Calculated properties

With r²SCAN+rVV10, we obtain for CdAg₂SiTe₄ [I-42m] a lowest Γ-point optical vibrational wavenumber of 25 1/cm, a highest zone-centre vibrational frequency including the LO shift of 359 1/cm and a largest eigenvalue of the static dielectric tensor of 12.1. Calculations on Li4CoMn3(PO4)4 [Pm] with r²SCAN+U yield a lowest Γ-point optical vibrational wavenumber of 92 1/cm. Calculations on CuGeAsS [Pca2₁] with r²SCAN+rVV10 yield a lowest Γ-point optical vibrational wavenumber of 57 1/cm, a highest zone-centre vibrational frequency including the LO shift of 387 1/cm and a largest eigenvalue of the static dielectric tensor of 15.7. With r²SCAN+U, we obtain for orthorhombic Cr2Mo3O12 [Pbcn] a lowest Γ-point optical vibrational wavenumber of 28 1/cm. With r²SCAN+U, we obtain for trirutile Ta₂CoO₆ a lowest Γ-point optical vibrational wavenumber of 32 1/cm. Calculations on Ti₅Ni₃Li₄O₁₆ [Cm] with r²SCAN+U yield a lowest Γ-point optical vibrational wavenumber of 60 1/cm. With r²SCAN+U, we obtain for ilmenite NiTiO3 [R-3] a lowest Γ-point optical vibrational wavenumber of 193 1/cm. With r²SCAN+rVV10, we obtain for InAgGeSe₄ [I-4] a lowest Γ-point optical vibrational wavenumber of 46 1/cm and a phonon ω_max of 289.2 1/cm. Calculations on Ti₂Si₂O₇ [C2/m] with r²SCAN+rVV10 yield a lowest Γ-point optical vibrational wavenumber of 142 1/cm. Calculations on NpCdO₄ [C2/m] with DFT (r2SCAN) yield a lowest Γ-point optical vibrational wavenumber of 72 1/cm. With r²SCAN+rVV10, we obtain for AgCuZnSiTe4 [I-4] a lowest Γ-point optical vibrational wavenumber of 41 1/cm, a highest zone-centre vibrational frequency including the LO shift of 351 1/cm and a 1/ε∞ − 1/ε_0 of 0.0143. With DFT (r2SCAN), we obtain for GdGaO3 [Pnma] a lowest Γ-point optical vibrational wavenumber of 90 1/cm. With DFT (r2SCAN), we obtain for MoCu₂O₅ [C2/m] a lowest Γ-point optical vibrational wavenumber of 64 1/cm. With DFT (r2SCAN), we obtain for TiY₂N₃ [Immm] a lowest Γ-point optical vibrational wavenumber of -143 1/cm and a frequency of the highest optical mode at q = 0 neglecting LO–TO splitting of 566 1/cm. With r²SCAN+U, we obtain for NaO3 [Imm2] a lowest Γ-point optical vibrational wavenumber of 145 1/cm. Calculations on CdMg₂S₃ [Cmc2₁] with r²SCAN+rVV10 yield a lowest Γ-point optical vibrational wavenumber of 58 1/cm and a highest zone-centre vibrational frequency including the LO shift of 414 1/cm. With r²SCAN+rVV10, we obtain for Zn₂CdMg₂Te₅ [C2] a lowest Γ-point optical vibrational wavenumber of 49 1/cm, a highest zone-centre vibrational frequency including the LO shift of 274 1/cm and a 1/ε∞ − 1/ε_0 of 0.0443. With r²SCAN+U, we obtain for CrCuO₄ [Cmcm] a lowest Γ-point optical vibrational wavenumber of 103 1/cm. Calculations on defect chalcopyrite Ga₂MnSe₄ with DFT (r2SCAN) yield a lowest Γ-point optical vibrational wavenumber of 76 1/cm. Calculations on Al₄Gd₄O₁₁ [Pm] with r²SCAN+rVV10 yield a lowest Γ-point optical vibrational wavenumber of 88 1/cm. With r²SCAN+U, we obtain for FeNi₂SbO₆ [R3] a lowest Γ-point optical vibrational wavenumber of 180 1/cm. With r²SCAN+D4, we obtain for Ga2AlTe3 [C2/m] a lowest Γ-point optical vibrational wavenumber of 42 1/cm, a highest zone-centre vibrational frequency including the LO shift of 383 1/cm and a largest eigenvalue of the static dielectric tensor of 11.42. With DFT (r2SCAN), we obtain for MoYO₃ [Pnma] a lowest Γ-point optical vibrational wavenumber of 58 1/cm. Calculations on V₃Sr₂O₉ [Cc] with r²SCAN+U yield a lowest Γ-point optical vibrational wavenumber of 36 1/cm.